Simulation summary

HfNbO4 [I-4m2]
functional: vdW-DF3-opt2
mean density of states in a window of roughly ±0.2 eV centred on E_F: 0.829 states/eV per atom

NbWSeTe3 [P3m1]
functional: optB88-vdW
mean density of states in a window of roughly ±0.2 eV centred on E_F: 0.621 states/eV per atom

MgCdZn2 [I-4m2]
functional: GGA-PBEsol
mean density of states in a window of roughly ±0.2 eV centred on E_F: 0.321 states/eV per atom
mean carrier speed at the Fermi energy: 11.89 10⁵ m/s
isotropic shear modulus μ (Hill approximation): 10.82 GPa
VRH Young's modulus: 30.67 GPa
elastic stiffness coefficient c11: 78.04 GPa
elastic stiffness coefficient c12: 62.84 GPa

RhGe2 [Fm-3m], on the lattice of RhSn2
functional: SCAN
mean density of states in a window of roughly ±0.2 eV centred on E_F: 0.483 states/eV per atom
mean carrier speed at the Fermi energy: 6.884 10⁵ m/s

Sn2MoS3Te3 [P3m1]
functional: optB86b-vdW
mean density of states in a window of roughly ±0.2 eV centred on E_F: 0.502 states/eV per atom

InSb [I4/m]
functional: GGA-PBEsol
mean density of states in a window of roughly ±0.2 eV centred on E_F: 0.493 states/eV per atom

ordered W0.375Mo0.625 [P-4m2]
functional: MS0
remark: doubtful: the average over energy may be far from the value at the Fermi level itself, and can even change the other way
mean density of states in a window of roughly ±0.2 eV centred on E_F: 0.507 states/eV per atom

Au3Cu5 [Cmmm], +2.4% biaxial strain in the (001) plane, other dimensions held
functional: DFT-LDA
mean density of states in a window of roughly ±0.2 eV centred on E_F: 0.297 states/eV per atom

ZnNbF6 [P312]
functional: r²SCAN
mean density of states in a window of roughly ±0.2 eV centred on E_F: 1.549 states/eV per atom

LaRhBiO6 [P312]
functional: r²SCAN+rVV10
mean density of states in a window of roughly ±0.2 eV centred on E_F: 0.390 states/eV per atom
near-E_F spin polarization: -97.58 %
maximum local spin moment: 0.565 μ_B

Ti3MoIr2 [Cmmm], (001) biaxial strain, ε_∥ = +1%, ε_⊥ = 0
functional: GGA-PBEsol
mean density of states in a window of roughly ±0.2 eV centred on E_F: 0.428 states/eV per atom
ΔE vs. the undeformed cell: 4.729 meV atom⁻¹
⟨σ_∥⟩ (tension positive): 5.124 GPa

HfAuCuIn [F-43m]
functional: GGA-PBEsol
mean density of states in a window of roughly ±0.2 eV centred on E_F: 0.331 states/eV per atom
mean carrier speed at the Fermi energy: 7.147 10⁵ m/s
isotropic shear modulus μ (Hill approximation): 36.40 GPa
VRH Young's modulus: 100.7 GPa
elastic stiffness coefficient c11: 163.1 GPa
elastic stiffness coefficient c12: 134.2 GPa

CoPtFe [Imm2]
functional: GGA-PBEsol
mean density of states in a window of roughly ±0.2 eV centred on E_F: 1.118 states/eV per atom
mean carrier speed at the Fermi energy: 2.749 10⁵ m/s
near-E_F spin polarization: -61.06 %
isotropic shear modulus μ (Hill approximation): 84.71 GPa
VRH Young's modulus: 226.3 GPa
maximum local spin moment: 2.746 μ_B

Ta5Fe [P4/mmm]
functional: MS2
mean density of states in a window of roughly ±0.2 eV centred on E_F: 0.885 states/eV per atom
near-E_F spin polarization: 5.49 %
maximum local spin moment: 1.252 μ_B

Hf2V3Ni [R-3m]
functional: r²SCAN
mean density of states in a window of roughly ±0.2 eV centred on E_F: 0.874 states/eV per atom

NbVAu2 [P4/mmm]
functional: r²SCAN
mean density of states in a window of roughly ±0.2 eV centred on E_F: 1.085 states/eV per atom
mean carrier speed at the Fermi energy: 3.583 10⁵ m/s

Mo3HfCN3 [P4mm], on the lattice of Ti3HfCN3
functional: HSE
mean density of states in a window of roughly ±0.2 eV centred on E_F: 0.456 states/eV per atom

WMo2 [P4/nmm], using the TaMo2 cell parameters
functional: HISS
mean density of states in a window of roughly ±0.2 eV centred on E_F: 0.409 states/eV per atom

Mo3Al5 [Cmmm]
functional: BEEF-vdW
mean density of states in a window of roughly ±0.2 eV centred on E_F: 0.678 states/eV per atom

TaNbPd3 [Cmcm], using the TaNbAu3 cell parameters
functional: r²SCAN
mean density of states in a window of roughly ±0.2 eV centred on E_F: 0.697 states/eV per atom

AuAgIn [F-43m]
functional: r²SCAN
mean density of states in a window of roughly ±0.2 eV centred on E_F: 0.386 states/eV per atom
mean carrier speed at the Fermi energy: 11.36 10⁵ m/s

Pt3TeS5 [Cm], +3% uniaxial strain along [010]
functional: r²SCAN+D3(BJ)
mean density of states in a window of roughly ±0.2 eV centred on E_F: 0.117 states/eV per atom
ΔE vs. the undeformed cell: 8.065 meV atom⁻¹
σ_uniaxial (tensile > 0): 4.434 GPa

Li3Zn [I4/mmm]
functional: HSE
mean density of states in a window of roughly ±0.2 eV centred on E_F: 0.338 states/eV per atom
mean carrier speed at the Fermi energy: 9.775 10⁵ m/s

CuSnS3 [R-3], -0.75% [0001] uniaxial strain
functional: HSE06+D3(BJ)
mean density of states in a window of roughly ±0.2 eV centred on E_F: 0.487 states/eV per atom